r²SCAN gives Nb4C3 (niobium carbide) in Cmmm, orthorhombic a net magnetic moment μ of 0.00 μB/atom.
r2SCAN+rVV10 gives Ni2Zr25Br48 in R3m (remark: the magnetic order is undecided) a net magnetic moment μ of 0.03 μB/atom.
r2SCAN+rVV10 predicts that SnGeO2F4 in C2/m has a net magnetic moment μ of 0.00 μB/atom.
r²SCAN gives Pb2Ru2O7 pyrochlore a net magnetic moment μ of 0.00 μB/atom.
r²SCAN gives MgZrTa2O8 (magnesium zirconium tantalum oxide) in C2/c, monoclinic a net magnetic moment μ of 0.00 μB/atom.
r2SCAN+rVV10 gives K2Sc9Te10 in P-3m1 (remark: the magnetic order is undecided) a net magnetic moment μ of 0.08 μB/atom.
r²SCAN predicts that TaSi2P2SeS in Pnma has a net magnetic moment μ of 0.00 μB/atom.
r²SCAN predicts that the Sc-Hf-Au-In compound ScHf7Au8In8 in F-43m, cubic has a net magnetic moment μ of 0.00 μB/atom.
r²SCAN predicts that Ba2GeO4 (dibarium germanate) in Pnma, orthorhombic has a net magnetic moment μ of 0.00 μB/atom.
optB86b-vdW predicts that AuInO2F2 in P2/m, monoclinic has a net magnetic moment μ of 0.00 μB/atom.
r2SCAN+rVV10 gives LiAg3Se2 (lithium silver selenide) in Pn-3m, cubic a net magnetic moment μ of 0.00 μB/atom.
r²SCAN predicts that NaTi6Ta4V3NS25 in P3, trigonal (remark: the magnetic order is undecided) has a net magnetic moment μ of 0.07 μB/atom.